DFT results

| formula | symmetry | case | measured | method | result |
|---|---|---|---|---|---|
| Ba3MgNb2O9 | P-3m1 | -1.2% uniaxial strain along [0001] | unstrained Ba3MgNb2O9 (hexagonal perovskite, P-3m1): a = 5.776, c = 7.089 Å (ceramic, 298 K); unstrained Ba3MgNb2O9 (perovskite, P-3m1): density 6.211 g/cm³ (theoretical density from lattice constants) | DFT (r2SCAN) | a-axis lattice constant 5.797 Å; unit cell dimension c 7.010 Å; crystallographic density D$_x$ 6.235 g/cm³; average nearest-neighbor distance ⟨d$_{NN}$⟩ 2.159 Å; d$_{min}$(Nb–first shell) 1.923 Å; longest center-to-vertex distance in the Nb coordination polyhedron 2.094 Å |
| LaNiGa2 | Cmmm | at 12 GPa | - | DFT (r2SCAN) | a-axis lattice constant 4.083 Å; b-axis lattice constant 17.09 Å; unit cell dimension c 4.064 Å; crystallographic density D$_x$ 7.896 g/cm³; average nearest-neighbor distance ⟨d$_{NN}$⟩ 2.547 Å; d$_{min}$(La–first shell) 3.109 Å |
| C$_2$Si$_3$ | #8 | - | - | DFT (PBEsol) | a-axis lattice constant 17.10 Å; b-axis lattice constant 3.142 Å; unit cell dimension c 4.604 Å; crystallographic density D$_x$ 3.017 g/cm³; average nearest-neighbor distance ⟨d$_{NN}$⟩ 1.835 Å; conventional unit cell angle β 105.5 degrees |
| n = 2 Ruddlesden–Popper Sr$_3$Ti$_2$O$_7$ | - | uniaxial strain ε = -1.6% along [110] | unstrained Sr3Ti2O7 (Ruddlesden-Popper n=2, I4/mmm): a = 3.9 Å | DFT (PBE) | a-axis lattice constant 3.913 Å; unit cell dimension c 20.60 Å; crystallographic density D$_x$ 4.956 g/cm³; average nearest-neighbor distance ⟨d$_{NN}$⟩ 2.122 Å; d$_{min}$(Sr–first shell) 2.508 Å; longest center-to-vertex distance in the Sr coordination polyhedron 2.800 Å |